We ran r2SCAN+rVV10 on a free-standing (001) film of 4 cation layers cut from monoclinic (P21/c) HfO2 (with 2 × (O replaced by 2 F) on each face per 26 Å² cell) (remark: not checked against measurements) and found that its ⟨q_Bader⟩ of cations in cation layer 1 (surface layer = 1, average of both faces) is 2.74 e and its ⟨q_Bader⟩ of cations in cation layer 2 (surface layer = 1, average of both faces) is 2.65 e.

When a (10-10)-cut slab of B4 (wurtzite, P63mc) AlN with 6 cationic layers and vacuum on both sides (2×1 supercell, 2 H2O adsorbed on each surface per 31 Å² cell) is calculated with r2SCAN+rVV10 (remark: not checked against measurements), the ⟨q_Bader⟩ of cations in cation layer 1 (surface layer = 1, average of both faces) is 2.44 e, the ⟨q_Bader⟩ of cations in cation layer 2 (surface layer = 1, average of both faces) is 2.42 e and the ⟨q_Bader⟩ of cations in cation layer 3 (surface layer = 1, average of both faces) is 2.42 e.

When an isolated slab with 6 metal-atom layers built from bulk P21/c ZrO2 in the (100) orientation (Cl substituted for O at 2 Cl per O, 1 O replaced per 28 Å² on each face) is calculated with r2SCAN+rVV10 (remark: not checked against measurements), the ⟨q_Bader⟩ of cations in cation layer 1 (surface layer = 1, average of both faces) is 2.58 e, the ⟨q_Bader⟩ of cations in cation layer 2 (surface layer = 1, average of both faces) is 2.67 e and the ⟨q_Bader⟩ of cations in cation layer 3 (surface layer = 1, average of both faces) is 2.67 e.

When an unsupported (001) nanosheet comprising 6 cationic layers of antipolar Pbca-Hf0.5Zr0.5O2 (indexed on a 10.0 × 5.2 × 5.1 Å cell, Hf and Zr in alternate planes, in-plane lattice relaxed, with areas as cut, bare) is calculated with r2SCAN+rVV10 (remark: not checked against measurements), the ⟨q_Bader⟩ of cations in cation layer 1 (surface layer = 1, average of both faces) is 2.58 e, the ⟨q_Bader⟩ of cations in cation layer 2 (surface layer = 1, average of both faces) is 2.66 e and the ⟨q_Bader⟩ of cations in cation layer 3 (surface layer = 1, average of both faces) is 2.67 e.

When a freestanding anatase-phase (I41/amd) TiO2 nanosheet with (101) faces and 4 cation layers (2×1 supercell, 5 H2O adsorbed on each surface per 39 Å² cell) is calculated with r2SCAN+rVV10 (remark: not checked against measurements), the ⟨q_Bader⟩ of cations in cation layer 1 (surface layer = 1, average of both faces) is 2.34 e and the ⟨q_Bader⟩ of cations in cation layer 2 (surface layer = 1, average of both faces) is 2.36 e.

When a (11-20)-cut slab of B4 (wurtzite, P63mc) ZnO with 10 cationic layers and vacuum on both sides (NH3 uptake: 1 per 29 Å² per face) is calculated with r2SCAN+rVV10 (remark: not checked against measurements), the ⟨q_Bader⟩ of cations in cation layer 1 (surface layer = 1, average of both faces) is 1.22 e, the ⟨q_Bader⟩ of cations in cation layer 2 (surface layer = 1, average of both faces) is 1.26 e, the ⟨q_Bader⟩ of cations in cation layer 3 (surface layer = 1, average of both faces) is 1.26 e, the ⟨q_Bader⟩ of cations in cation layer 4 (surface layer = 1, average of both faces) is 1.27 e and the ⟨q_Bader⟩ of cations in cation layer 5 (surface layer = 1, average of both faces) is 1.27 e.

When a (-201)-cut slab of θ-Al2O3 (C2/m) with 2 cationic layers and vacuum on both sides (indices based on a 11.8 × 2.9 × 5.6 Å unit cell, bare surfaces) is calculated with r2SCAN+rVV10 (remark: not checked against measurements; the film left that phase as it relaxed, and what it became depends on the search), the mean cation q_Bader (cation layer 1 from the higher-E_vac face) is 2.49 e and the mean cation q_Bader (cation layer 2 from the higher-E_vac face) is 2.49 e.

When an isolated slab of 6 cation layers cleaved from bulk rutile GeO2 (P42/mnm) along the (101) plane (2×1 supercell, 2 H2O adsorbed on each surface per 46 Å² cell) is calculated with r2SCAN+rVV10 (remark: not checked against measurements), the ⟨q_Bader⟩ of cations in cation layer 1 (surface layer = 1, average of both faces) is 2.53 e, the ⟨q_Bader⟩ of cations in cation layer 2 (surface layer = 1, average of both faces) is 2.59 e and the ⟨q_Bader⟩ of cations in cation layer 3 (surface layer = 1, average of both faces) is 2.59 e.

When an isolated MgO(210) slab of 26 cation planes built from the B1 (Fm-3m) phase (no adsorbates) is calculated with r2SCAN+rVV10 (remark: not checked against measurements), the ⟨q_Bader⟩ of cations in cation layer 1 (surface layer = 1, average of both faces) is 1.67 e, the ⟨q_Bader⟩ of cations in cation layer 2 (surface layer = 1, average of both faces) is 1.66 e, the ⟨q_Bader⟩ of cations in cation layer 3 (surface layer = 1, average of both faces) is 1.67 e, the ⟨q_Bader⟩ of cations in cation layer 4 (surface layer = 1, average of both faces) is 1.67 e, the ⟨q_Bader⟩ of cations in cation layer 5 (surface layer = 1, average of both faces) is 1.67 e and the ⟨q_Bader⟩ of cations in cation layer 6 (surface layer = 1, average of both faces) is 1.67 e.

We ran r2SCAN+rVV10 on a (10-10)-cut slab of B4 (wurtzite, P63mc) GaN with 6 cationic layers and vacuum on both sides (clean slab with optimized in-plane lattice vectors, areas as cleaved) (remark: not checked against measurements) and found that its ⟨q_Bader⟩ of cations in cation layer 1 (surface layer = 1, average of both faces) is 1.57 e, its ⟨q_Bader⟩ of cations in cation layer 2 (surface layer = 1, average of both faces) is 1.61 e and its ⟨q_Bader⟩ of cations in cation layer 3 (surface layer = 1, average of both faces) is 1.62 e.